First-principles data

Within ωB97M-V/SMD//B3LYP-D4, the aqueous cleavage of the Si-O bond of Si(OH)2-O in the ring Si(OH)2O(Si(OH)2O)3 (a cluster model of SiO2) by acid hydrolysis with H3O⁺ (3 further explicit waters, etchant at 1 mol/L, associative path) (remark: this method missed its lab check; probably too high, as the hydronium must stay beside the bond) is found to have an electronic energy of the reactant complex relative to the separated reactants of -62.5 kJ/mol, an electronic energy of the first transition state relative to the separated reactants (Si-O forms) of -15.1 kJ/mol, an electronic energy of the first intermediate relative to the separated reactants (adduct) of -16.7 kJ/mol, an electronic energy of the second transition state relative to the separated reactants (H transfer) of 2.0 kJ/mol, an electronic energy of the second intermediate relative to the separated reactants (adduct) of -1.3 kJ/mol and an electronic energy of the third transition state relative to the separated reactants (Si-O breaks and H transfer) of 5.0 kJ/mol.
S on N's site in BN [F-43m] (charge +1) was studied in r2SCAN (remark: such values missed their lab check), where its initial-state N 1s binding-energy shift from the perfect crystal (mean over 12 atoms 2.6 Å from the defect's centre) equals 0.84 eV.
H₂O adsorbed on Si(100)-(2×1) with one OH and one H per dimer, all OH on the same side of the row (coverage 0.85 per nm², intact) was studied in RPA+rSE@PBEsol//r2SCAN+rVV10 (remark: not checked against measurements), where its adsorption energy (negative if bound) equals -0.68 eV.
gaseous W(CO)4(PF3) (name: tetracarbonyl(trifluorophosphine)tungsten) was studied in ωB97X-D3(BJ), where its largest C-W-P angle equals 175 degrees.
Within r2SCAN+rVV10, wurtzite Al₀.₇₅Sc₀.₂₅N alloyed with Ga at 16.7% of the cation sites ((0001) film at -1% biaxial strain, one quasi-random Al28Sc12Ga8N48 cell, single domain) (remark: this method missed its lab check) is found to have a piezoelectric constant d33,f of a clamped film (along its normal) of 6.09 pm/V.
The reaction pyridine → C5H4N* + H* (by C-H scission) on clean TiSi₂(001) with the C54 structure (1.57 nm² cell, gas at 10 Pa) was studied in transition-state theory on optB88-vdW//r2SCAN+rVV10 (remark: r2SCAN+rVV10 missed its lab check on sticking probabilities; assumes that the H is carried off; other bonds change too; the slab has a lower form), where its log10 of the net rate per site in s⁻¹, ignoring competing reactions (150 °C) equals 4.5, its log10 of the net rate per site in s⁻¹, ignoring competing reactions (250 °C) equals 4.4, its log10 of the net rate per site in s⁻¹, ignoring competing reactions (350 °C) equals 4.4 and its log10 of the net rate per site in s⁻¹, ignoring competing reactions (450 °C) equals 4.3.
Within r2SCAN, a Zn atom (bonded to 5 O; 3.20 Å from the defect) at interstitial H (charge -1; as H on metal; nearest metals In at 1.8 Å, Zn at 2.2 Å, Zn at 2.5 Å, Zn at 3.2 Å and In at 3.3 Å) in amorphous oxide with a metal composition of In:Ga:Zn = 5:1:6 (remark: not checked against measurements; a learned potential made the glass; usually not the lowest form at this charge; without the cell's charged background, about 0.2 eV higher per unit of positive charge; with the core hole its sign may differ) is found to have an initial-state Zn 1s binding-energy shift (relative to its element's mean in the defect-free film) of -0.18 eV and an initial-state Zn 1s binding-energy shift (relative to the same atom without the defect) of -0.07 eV.
Within LAK on r2SCAN geometries, an In atom (bonded to 5 O; to 6 O without the defect; 2.74 Å from the defect) at interstitial H (charge -1; as H on metal; nearest metals In at 1.7 Å, Zn at 2.7 Å, In at 2.7 Å, Zn at 3.9 Å and Ga at 3.9 Å) in amorphous InGaZnO₄ with a low mass density of 5.53 g cm⁻³ (remark: such values missed their lab check, which had only other elements; a learned potential made the glass; usually not the lowest form at this charge; includes a lasting rearrangement of the glass; the sign means little, as η is near 1) is found to have a quadrupole coupling C_Q of ¹¹⁵In of -196 MHz.
Within HSE06, the La–vacancy pair moving on the Ga sublattice in wurtzite GaN (path: the lowest for long-range travel within one plane, charge -3) (remark: not checked against measurements) is found to have a migration barrier of 2.78 eV.
Within r2SCAN on HSE06 geometries, Ti-site Fe in anatase TiO₂ [I4₁/amd, no. 141] (charge 0, spin 2, about D2d symmetry, nucleus: Ti with 6 O at 1.89 to 2.01 Å, 3.78 Å from the atom with the most spin, mean of 4 alike) is found to have a net spin on the atom (in its Voronoi cell) of 0.020 electrons.
Within RPBE//rev-vdW-DF2, the reaction Mo((CH3)3CN)2Cl2(g) + 1/2 O2(g) → Mo(s) + 2 CH3C(CH3)NH(g) + 1/2 C2H4(g) + CO(g) + 2 HCl(g) (remark: this method missed its lab check, putting depositions too far uphill) is found to have an electronic reaction energy of 1.69 eV, a reaction free energy with each gas at 1 bar (200 °C) of -1.68 eV, a reaction free energy with each gas at 1 bar (300 °C) of -2.30 eV and a reaction free energy with each gas at 1 bar (400 °C) of -2.92 eV.
Within r2SCAN-D4//ωB97X-D3(BJ), gaseous ZrF3(NMe2) (name: (dimethylamido)trifluorozirconium) (remark: not checked against measurements) is found to have a vertical ionization energy of 8.87 eV, an adiabatic ionization energy of 8.27 eV, an adiabatic electron affinity of 0.25 eV and an anion vertical detachment energy of 1.46 eV.
Within PBE0-D3(BJ) on r2SCAN+rVV10 geometries, one CO2 molecule in silicon oxycarbide (amorphous, 9 at% C, 0 at% H, model formula Si₄₂C₁₀O₆₄) (at one cell's lowest site, centred 2.9 Å from the nearest atom of the undisturbed glass, closest contact C to O 2.88 Å) (remark: not checked against measurements; the glass is a bond-switching model; for the intact gas, which may also react with the glass) is found to have a solution energy (from the free gas, negative if bound) of -0.47 eV.
the Ru(CO)₃(OH₂)⁺ + CO + 2e⁻ channel in electron ionization of gas-phase Ru(CO)₄(OH₂) was studied in B2GP-PLYP-D3(BJ)//ωB97X-D3(BJ) (remark: not checked against measurements), where its thermochemical threshold energy at 0 K equals 8.30 eV.
Within ωB97X-D3(BJ), gaseous IrBr(CO)2 (name: bromodicarbonyliridium) is found to have a zero-point energy of 0.497 eV, a lowest harmonic wavenumber of 16 cm-1 and a highest harmonic wavenumber of 2191 cm-1.
As-site N in cubic BAs [F-43m, no. 216] (charge -1, 1 unpaired electron, N relaxed off the site, no free-carrier scattering, 1e20 defects/cm³) was studied in PBEsol (partly with r2SCAN force constants) + T-matrix and Boltzmann transport (remark: the same calculation in r2SCAN missed its lab check on dopants that give free carriers; leaves out scattering by the defect's spin or reorientation; from a small supercell, whose images affect the defect strongly), where its lattice thermal conductivity at 200 K equals 190 W/(m K), its lattice thermal conductivity at 400 K equals 115 W/(m K) and its lattice thermal conductivity at 600 K equals 90.9 W/(m K).
The reaction toluidine → C7H8N* + H* (by N-H scission, opening one of the surface's Si-O bonds; toluidine = p-toluidine) on a-SiO₂ (4.1 OH/nm²) (1.45 nm² cell) was studied in ωB97M-V//r2SCAN+rVV10 (remark: not checked against measurements; one patch of a glass that a learned potential made; the slab has a lower form), where its reaction energy (from the separated reactants to the adsorbed products) equals -0.34 eV.
a free-standing (110) film of 8 cation layers cut from monoclinic (P21/c) Hf0.5Zr0.5O2 (Hf and Zr in alternate planes, with 4 H2O taken up on each face per 38 Å² cell) was studied in one-shot HSE06 on r2SCAN+rVV10 orbitals and geometries (remark: not checked against measurements; some molecules are loosely bound and turn easily; sensitive to the arrangement of H), where its change in ionisation energy from the bare film (from the bulk band edge, mean of both faces) equals 0.60 eV.
the gas-phase electron-impact dissociative ionization e + SiCl₃(OH) → SiCl₂(OH)⁺ + Cl + 2e was studied in r2SCAN-D4//ωB97X-D3(BJ) (remark: not checked against measurements), where its thermochemical threshold energy at 0 K equals 12.29 eV.
gaseous Al(CF3)3⁺ (doublet, in loosely held pieces, cation of: tris(trifluoromethyl)aluminium) was studied in ωB97X-D3(BJ), where its Hirshfeld charge on the Al atom equals 0.53 e and its Hirshfeld spin population on the Al atom equals 0.01.
The reaction Cl* + H* → HCl(g) (recombinative desorption) at neighbouring atoms of two dimers in one row (Si-Cl and Si-H) on otherwise clean Si(001)-2×1 with one C atom at the nearest like top-layer site not bonded to the site (2.36 nm² cell) was studied in HSE06-D3(BJ)//r2SCAN+rVV10 (remark: not checked against measurements; a state with two lone dangling bonds may have a lower, spin-polarized form), where its reaction energy (to the separated products) equals 2.70 eV.
Within ωB97M-V/SMD//B3LYP-D4 with 12 explicit outer waters, [AuCl₄]⁻(aq) (square planar, singlet) is found to have a total intrinsic atomic orbital charge on the outer waters of -0.13 e.
Within HSE06, wurtzite Al0.75Sc0.25N with Ga on 33.3% of the cation sites (stress-free, one quasi-random Al20Ga16Sc12N48 cell, single domain) (remark: not checked against measurements) is found to have a piezoelectric constant e33 of 1.82 C/m², a piezoelectric constant e31 of -0.61 C/m², a piezoelectric constant e15 of -0.27 C/m² and a piezoelectric constant e31,f of a clamped film of -1.45 C/m².
Within scalar-relativistic LDA, the Ni + I system (two neutral atoms in free space) (lowest electronic state found, head-on collision, by centre-of-mass energy) (remark: not checked against measurements) is found to have a distance of closest approach (at 1 eV) of 1.719 Å, a distance of closest approach (at 3 eV) of 1.658 Å, a distance of closest approach (at 10 eV) of 1.520 Å, a distance of closest approach (at 30 eV) of 1.331 Å, a distance of closest approach (at 100 eV) of 1.084 Å and a distance of closest approach (at 300 eV) of 0.865 Å.
The complex formed by Hf-site Al and O-site N in baddeleyite-type HfO₂ (charge +3, spin 1/2, on the O site with 3 Hf at a mean 2.08 Å, about C1 symmetry, nucleus: Hf with 7 O at 2.02 to 2.38 Å, 3.36 Å from the atom with the most spin) was studied in r2SCAN on HSE06 geometries (remark: the isotropic part lacks core polarization), where its isotropic ¹⁷⁷Hf hyperfine coupling a equals 6.55 MHz and its axial ¹⁷⁷Hf hyperfine coupling b (A∥ = a + 2b) equals 0.83 MHz.
the aqueous cleavage of the Y-O bond of Y(OH)2(H2O)-OY(OH)2(H2O) (a cluster model of Y2O3) by H2O2 (keeping its O-O bond) (3 further explicit waters, etchant at 1 mol/L, an alternative to the lowest path found, a path on which the metal first binds the new group) was studied in LC-ωPBE-D3(BJ)/SMD//B3LYP-D4 (remark: this method missed its lab check; the metal has fewer neighbors than in many solids, so may react far more easily than its film; the metal may hold too few waters; ωB97M-V's barriers on metals are below measured ones; forms with a further bridge, which can be much lower, were left out), where its Gibbs energy barrier at 25 °C (largest rise from the reactants or any minimum reached first) equals 52.8 kJ/mol.
Within TASK, a silicon vacancy (V_Si) in the vicinity of the Si(001)-Si₃N₄ interface (3.8 Å into the Si from interface 1) (remark: one site in one model; shallow levels aren't counted; the defect moves or rebonds away from this site; includes a wider rearrangement of the stack; the carrier is trapped on other atoms nearby) is found to have a stable charge with the Fermi level at the VBM of Si of 1 e and a stable charge with the Fermi level at the CBM of Si of -2 e.
the CHCH₂CCCHCHC + O → CHCHCCCHCHC + OH reaction with all species adsorbed on Ir(211) was studied in RPBE//rev-vdW-DF2 (remark: not checked against measurements), where its reaction energy (each species adsorbed separately) equals -0.06 eV.
the aqueous species PtCl₅(OH)²⁻ (octahedral, singlet) was studied in ωB97M-V/SMD//B3LYP-D4 with 12 explicit outer waters, where its total intrinsic atomic orbital charge on the outer waters equals -0.38 e.
An H atom (of a hydroxyl; nearest O at 0.981 and 1.83 Å; its O has Zn at 2.07 Å (which has 4 O), In at 2.12 Å (5 O)) at interstitial H (charge +1; as a hydroxyl; nearest metals Zn at 2.4 Å, In at 2.7 Å, In at 2.7 Å, In at 2.7 Å and Ga at 3.4 Å) in amorphous oxide with a metal composition of In:Ga:Zn = 3:1:2 was studied in r2SCAN (remark: such values missed their lab check, which had only other elements; a learned potential made the glass), where its quadrupole coupling C_Q of ²H equals 0.244 MHz and its field-gradient asymmetry η equals 0.09.
Within r2SCAN, (111) cleavage with S replacing Al atoms at the fracture plane in Al [Fm-3m, no. 225] (3.63 S per nm² or 1 per 4 primitive cells of the plane, neutral cell, cut between atomic planes 2.30 Å apart, with S on the relaxed surface after cleaving) is found to have a work function (of the face with S) of 4.5 eV.
Within r2SCAN, an O atom (bonded to 3 Ga; to 4 Ga without the defect; 3.91 Å from the defect) at an O vacancy holding one H (charge -1; as H on metal; the missing O was bonded to 4 Ga; nearest metals Ga at 1.2 Å, Ga at 1.5 Å, Ga at 3.2 Å, Ga at 3.4 Å and Ga at 3.4 Å) in Ga₂O₃ (amorphous) (remark: not checked against measurements; a learned potential made the glass; metals trap two of the electrons, and in HSE06 such forms are almost never as stable as charge +1; without the cell's charged background, about 0.2 eV higher per unit of positive charge; with the core hole its sign may differ) is found to have an initial-state O 1s binding-energy shift (relative to its element's mean in the defect-free film) of 0.06 eV and an initial-state O 1s binding-energy shift (relative to the same atom without the defect) of -0.25 eV.